Formula	System	Theory	Wiberg bond order, Mo–oxo (minimum)	Mo–O(oxo) Wiberg bond order (max.)	Wiberg bond order of the Mo–hydroxide bond	Molybdenum–water Wiberg bond order (WBO)
aqueous [MoO2(OH)2(H2O)] complex	distorted trigonal bipyramidal, singlet	ωB97M-V/SMD//B3LYP-D4 with no outer waters	1.68	1.75	0.80	0.14